Formula & Space group & Theory & Density [g/cm3] & Average distance from each atom to its closest neighbor [Å] & Cell length a [Å] & Lattice parameter c [Å] & Mean distance d$_{avg}$ of the 4 nearest atoms from the Si site [Å] \\
\hline
SnSiS4 & I-4 & GGA-PBEsol & 3.103 & 2.183 & 5.665 & 9.174 & 2.135 \\